Computed values

| Formula | Case | Functional | Remark | Result |
|---|---|---|---|---|
| a-Ga-Zn-O (cation ratio Ga:Zn = 2:1) | O atom (bonded to 2 Ga and 1 Zn; 3.18 Å from the defect) at an O vacancy (charge +2; the missing O was bonded to 2 Ga and 1 Zn; nearest metals Ga at 2.3 Å, Zn at 2.3 Å, Ga at 2.4 Å, Ga at 3.1 Å and Ga at 3.4 Å) | HSE06 on r2SCAN geometries | such values missed their lab check; a learned potential made the glass | C_Q (e²qQ/h) of ¹⁷O 5.45 MHz |
| amorphous multicomponent oxide with In, Ga and Zn cations in a mole ratio of 3:2:1 | O atom (bonded to 2 In and 2 Zn at 1.98 to 2.21 Å), sample 6, generated by quenching, no defect introduced | DFT (r2SCAN) | such values missed their lab check; a learned potential made the glass | C_Q (e²qQ/h) of ¹⁷O -1.85 MHz; electric field gradient asymmetry parameter 0.60 |
| a-In-Zn-O (cation ratio In:Zn = 2:1) | O atom (bonded to 3 In; 3.70 Å from the defect) at an O vacancy holding two H (charge +2; as one H on metal and a hydroxyl; the missing O was bonded to 4 In; nearest metals In at 2.1 Å, In at 2.3 Å, In at 2.3 Å, In at 2.7 Å and Zn at 3.7 Å) | HSE06 on r2SCAN geometries | such values missed their lab check; a learned potential made the glass | C_Q (e²qQ/h) of ¹⁷O 5.91 MHz |
| amorphous In-Ga-Zn oxide (In:Ga:Zn = 1:3:2) | O atom (bonded to 3 Ga; 3.52 Å from the defect) at interstitial H (charge +1; as a hydroxyl; nearest metals Ga at 2.3 Å, Ga at 2.4 Å, Zn at 2.5 Å, Zn at 2.9 Å and Ga at 3.1 Å) | HSE06 on r2SCAN geometries | such values missed their lab check; a learned potential made the glass; includes a lasting rearrangement of the glass; the sign means little, as η is near 1 | C_Q (e²qQ/h) of ¹⁷O 4.38 MHz |
| a-In-Ga-O (cation ratio In:Ga = 2:1) | O atom (bonded to 3 In at 2.03 to 2.11 Å) (the lower in coupling of 2 such), sample 7, generated by quenching, no defect introduced | DFT (r2SCAN) | such values missed their lab check; a learned potential made the glass | C_Q (e²qQ/h) of ¹⁷O 4.28 MHz; electric field gradient asymmetry parameter 0.79 |
| a-Ga-Zn-O (cation ratio Ga:Zn = 1:1) | O atom (bonded to 2 Ga and 1 Zn; 3.37 Å from the defect) at an O vacancy holding one H (charge +1; as H on metal; the missing O was bonded to 1 Ga and 3 Zn; nearest metals Zn at 1.9 Å, Zn at 1.9 Å, Ga at 2.0 Å, Zn at 2.4 Å and Zn at 3.7 Å) | HSE06 on r2SCAN geometries | such values missed their lab check; a learned potential made the glass | C_Q (e²qQ/h) of ¹⁷O 5.05 MHz |
| amorphous In-Ga-Zn oxide (In:Ga:Zn = 1:2:1) | O atom (bonded to 2 In and 1 Zn; 3.48 Å from the defect) at an O vacancy holding one H (charge -1; as H on metal; the missing O was bonded to 2 In and 1 Ga; nearest metals Zn at 1.6 Å, Ga at 1.7 Å, In at 2.3 Å, In at 2.5 Å and In at 3.7 Å) | DFT (r2SCAN) | such values missed their lab check; a learned potential made the glass; metals trap two of the electrons, and in HSE06 such forms are almost never as stable as charge +1 | C_Q (e²qQ/h) of ¹⁷O -2.87 MHz; electric field gradient asymmetry parameter 0.88 |
| a-In-Ga-O (cation ratio In:Ga = 1:2) | O atom (bonded to 2 In and 1 Ga; 2.78 Å from the defect) at an O vacancy holding one H (charge -1; as H on metal; the missing O was bonded to 2 In and 1 Ga; nearest metals Ga at 1.6 Å, In at 2.4 Å, In at 2.5 Å, Ga at 3.2 Å and Ga at 3.4 Å) | HSE06 on r2SCAN geometries | such values missed their lab check; a learned potential made the glass; metals trap two of the electrons, and in HSE06 such forms are almost never as stable as charge +1; includes a lasting rearrangement of the glass | C_Q (e²qQ/h) of ¹⁷O 5.66 MHz |
| amorphous multicomponent oxide with In, Ga and Zn cations in a mole ratio of 1:3:6 | O atom (neighbours Zn at 1.87 Å (which has 4 O), Zn at 1.90 Å (4 O), Zn at 1.93 Å (4 O); 2.41 Å from the defect) at an O vacancy holding one H (charge +1; as H on metal; the missing O was bonded to 1 Ga and 3 Zn; nearest metals Zn at 1.7 Å, Zn at 2.1 Å, Ga at 2.7 Å, Zn at 2.7 Å and Ga at 3.5 Å) | DFT (r2SCAN) | such values missed their lab check; a learned potential made the glass | C_Q (e²qQ/h) of ¹⁷O 2.67 MHz; electric field gradient asymmetry parameter 0.33 |
| melt-quenched amorphous InGaZnO₄ (quench rate 3 K/ps) | O atom (bonded to 2 Ga and 2 Zn; 3.67 Å from the defect) at interstitial H (charge +1; as a hydroxyl; nearest metals Ga at 2.4 Å, Zn at 2.5 Å, In at 2.9 Å, Zn at 3.0 Å and Ga at 3.3 Å) | LAK on r2SCAN geometries | such values missed their lab check; a learned potential made the glass; the sign means little, as η is near 1 | C_Q (e²qQ/h) of ¹⁷O 2.98 MHz |
| amorphous In-Ga-Zn oxide (In:Ga:Zn = 3:1:1) | O atom (bonded to 4 In; 3.31 Å from the defect) at an O vacancy holding two H (charge 0; as two H on metals; the missing O was bonded to 1 In and 2 Ga; nearest metals Ga at 2.0 Å, Ga at 2.2 Å, In at 2.7 Å, In at 3.4 Å and In at 3.6 Å) | HSE06 on r2SCAN geometries | such values missed their lab check; a learned potential made the glass | C_Q (e²qQ/h) of ¹⁷O 2.15 MHz |
| amorphous Ga-Zn oxide (Ga:Zn = 5:1) | O atom (bonded to 3 Ga; 3.95 Å from the defect) at interstitial H (charge +1; as a hydroxyl; nearest metals Ga at 2.4 Å, Zn at 2.5 Å, Ga at 3.0 Å, Ga at 3.1 Å and Ga at 3.2 Å) | DFT (r2SCAN) | such values missed their lab check; a learned potential made the glass | C_Q (e²qQ/h) of ¹⁷O 5.33 MHz; electric field gradient asymmetry parameter 0.33 |
| amorphous In-Ga oxide (In:Ga = 1:1) | O atom (bonded to 2 In and 1 Ga; 2.14 Å from the defect) at interstitial H (charge -1; as a hydroxyl; nearest metals In at 2.4 Å, Ga at 2.6 Å, In at 2.8 Å, Ga at 3.1 Å and Ga at 3.3 Å) | LAK on r2SCAN geometries | such values missed their lab check; a learned potential made the glass; metals trap two of the electrons, and in HSE06 such forms are almost never as stable as charge +1 | C_Q (e²qQ/h) of ¹⁷O 4.53 MHz |
| amorphous In-Ga-Zn oxide (In:Ga:Zn = 1:4:1) | O atom (bonded to 2 Ga and 1 Zn; 3.32 Å from the defect) at an O vacancy (charge +2; the missing O was bonded to 1 In, 1 Ga and 1 Zn; nearest metals Ga at 2.4 Å, Zn at 2.6 Å, In at 2.6 Å, Ga at 2.8 Å and Ga at 2.9 Å) | HSE06 on r2SCAN geometries | such values missed their lab check; a learned potential made the glass; the sign means little, as η is near 1 | C_Q (e²qQ/h) of ¹⁷O -5.74 MHz |
| amorphous In₂O₃ | O atom (bonded to 4 In at 2.16 to 2.60 Å), sample 5, generated by quenching, no defect introduced | HSE06 on r2SCAN geometries | such values missed their lab check; a learned potential made the glass | C_Q (e²qQ/h) of ¹⁷O -2.70 MHz |
| amorphous In-Ga oxide (In:Ga = 1:5) | O atom (bonded to 1 In and 2 Ga; 3.89 Å from the defect) at interstitial H (charge -1; as a hydroxyl; nearest metals Ga at 2.6 Å, Ga at 2.6 Å, Ga at 2.8 Å, Ga at 2.8 Å and In at 3.0 Å) | HSE06 on r2SCAN geometries | such values missed their lab check; a learned potential made the glass; the structure isn't a minimum in HSE06; metals trap two of the electrons, and in HSE06 such forms are almost never as stable as charge +1; includes a lasting rearrangement of the glass | C_Q (e²qQ/h) of ¹⁷O 5.11 MHz |
| amorphous multicomponent oxide with In, Ga and Zn cations in a mole ratio of 1:1:4 | O atom (bonded to 1 In and 3 Zn; 3.73 Å from the defect) at interstitial H (charge -1; as a hydroxyl; nearest metals Zn at 2.3 Å, Zn at 2.7 Å, Zn at 2.7 Å, Ga at 2.8 Å and In at 2.8 Å) | HSE06 on r2SCAN geometries | such values missed their lab check; a learned potential made the glass; metals trap two of the electrons, and in HSE06 such forms are almost never as stable as charge +1; includes a lasting rearrangement of the glass | C_Q (e²qQ/h) of ¹⁷O -2.96 MHz |
| amorphous In-Ga-Zn oxide (In:Ga:Zn = 2:3:1) | O atom (bonded to 1 In and 2 Ga; 3.08 Å from the defect) at an O vacancy holding one H (charge +1; as H on metal; the missing O was bonded to 1 In and 2 Ga; nearest metals Ga at 1.8 Å, In at 2.2 Å, Ga at 2.5 Å, Ga at 3.4 Å and Ga at 3.8 Å) | HSE06 on r2SCAN geometries | such values missed their lab check; a learned potential made the glass | C_Q (e²qQ/h) of ¹⁷O 5.58 MHz |
| amorphous In-Zn oxide (In:Zn = 1:2) | O atom (bonded to 1 In and 3 Zn; 3.39 Å from the defect) at an O vacancy (charge 0; the missing O was bonded to 1 In and 3 Zn; nearest metals Zn at 1.7 Å, Zn at 1.8 Å, In at 2.2 Å, Zn at 2.7 Å and In at 3.0 Å) | HSE06 on r2SCAN geometries | such values missed their lab check; a learned potential made the glass; it may ionize in a larger cell; includes a lasting rearrangement of the glass; the sign means little, as η is near 1 | C_Q (e²qQ/h) of ¹⁷O -2.24 MHz |
| a-In-Ga-O (cation ratio In:Ga = 3:1) | O atom (bonded to 4 In at 2.12 to 2.39 Å), sample 5, generated by quenching, no defect introduced | DFT (r2SCAN) | such values missed their lab check; a learned potential made the glass | C_Q (e²qQ/h) of ¹⁷O 1.15 MHz; electric field gradient asymmetry parameter 0.56 |
| a-Ga-Zn-O (cation ratio Ga:Zn = 1:5) | O atom (bonded to 5 Zn at 1.95 to 2.21 Å), sample 3, generated by quenching, no defect introduced | HSE06 on r2SCAN geometries | such values missed their lab check; a learned potential made the glass | C_Q (e²qQ/h) of ¹⁷O 3.30 MHz |
| a-Ga-Zn-O (cation ratio Ga:Zn = 1:2) | O atom (bonded to 1 Ga and 3 Zn; 3.39 Å from the defect) at interstitial H (charge -1; as a hydroxyl; nearest metals Zn at 2.4 Å, Zn at 2.5 Å, Zn at 2.6 Å, Zn at 2.6 Å and Ga at 3.2 Å) | DFT (r2SCAN) | such values missed their lab check; a learned potential made the glass; metals trap two of the electrons, and in HSE06 such forms are almost never as stable as charge +1; includes a lasting rearrangement of the glass; the sign means little, as η is near 1 | C_Q (e²qQ/h) of ¹⁷O -1.89 MHz; electric field gradient asymmetry parameter 0.90 |
| amorphous In-Zn oxide (In:Zn = 5:1) | O atom (bonded to 2 In and 2 Zn; to 1 In and 2 Zn without the defect; 3.96 Å from the defect) at an O vacancy holding one H (charge +1; as H on metal; the missing O was bonded to 4 In; nearest metals In at 2.0 Å, In at 2.3 Å, In at 2.5 Å, In at 2.9 Å and Zn at 3.4 Å) | LAK on r2SCAN geometries | such values missed their lab check; a learned potential made the glass | C_Q (e²qQ/h) of ¹⁷O -1.24 MHz |
| amorphous Ga₂O₃ | O atom (bonded to 3 Ga; 2.62 Å from the defect) at an O vacancy (charge 0; the missing O was bonded to 3 Ga; nearest metals Ga at 1.4 Å, Ga at 1.8 Å, Ga at 2.2 Å, Ga at 2.8 Å and Ga at 3.0 Å) | LAK on r2SCAN geometries | such values missed their lab check; a learned potential made the glass | C_Q (e²qQ/h) of ¹⁷O 5.18 MHz |